- SrCo(CO3)2 [P-1], (1 0 -2) face, top layer O, then O and SrCoC2O2, from the bulk band edges: r2SCAN+U ionization potential 5.89 eV
- ThRhSn [P-62m], (10-10) face, top layer half a layer of ThRhSn, then Sn: r²SCAN γ_surf 1.33 J/m²
- BeSiAsP [Cc], As on P's site, in the growth that favours it most: r2SCAN with HSE06 band edges defect formation energy at mid-gap 0.08 eV
- Ag2HgSiS4 [I-42m], Hg_Ag defect, under the most favorable growth conditions for the defect: r2SCAN with HSE06 band edges defect formation energy at the valence band maximum (q = +1) -0.62 eV, defect formation energy at the valence band maximum (q = 0) 0.89 eV, defect formation energy at the valence band maximum (q = -1) 2.57 eV
- hexagonal La2O3 [P-3m1], (N_O–Si_La) defect complex: HSE binding energy E_b for E_F = E_v + E_g/2 (energy cost of separating the pair) 0.56 eV, binding energy E_b for n-type limit, E_F = E_c (energy cost of separating the pair) 0.38 eV, binding energy E_b for neutral defects (energy cost of separating the pair) 3.01 eV
- CsCdAsSe3 [P21/c], Cd vacancy: r2SCAN+rVV10 with HSE06 band edges transition level ε(2+/0) measured from the VBM 0.46 eV, transition level ε(2+/0) measured down from the CBM 2.37 eV, transition level ε(0/2−) measured from the VBM 1.35 eV, transition level ε(0/2−) measured down from the CBM 1.48 eV
- stannite Cu2CdSnTe4: r2SCAN+rVV10 ΔE_hull 12 meV atom⁻¹, cohesion energy 3.13 eV atom⁻¹, density ρ 6.07 g cm⁻³, formation energy with SOC -0.236 eV atom⁻¹; vs experiment: density = 6.1318 g/cm³ (tetragonal, calculated from lattice parameters, X-ray diffraction)
- Ba2ZnO3 [C2/c], (1 0 -1) face, top layer BaZn, then BaO2, from the bulk band edges: r²SCAN ionization potential 3.53 eV
- BiInTe2 [R3m]: r2SCAN+rVV10 with HSE06 band edges (remark: The perfect crystal gains by a distortion that a defect or a carrier set off in another calculation, so it is probably unstable at 0 K, and these numbers are for the undistorted form) p-type limit of E_F − E_V -0.54 eV, n-type doping limit below the CBM 0.71 eV
- Ag3AuSeS [I213]: r2SCAN with HSE06 band edges (remark: only lower bounds) n-type doping limit below the CBM 0.19 eV
- La3Cu2Sn2 [Immm], (0 0 1) face, top layer La, then Sn: r²SCAN γ_surf 0.55 J/m²
- Sr5Bi2Te2S6 [P-3m1], (0001) face, top layer Te, then Bi, from the bulk band edges: r2SCAN+rVV10 ionization potential 5.43 eV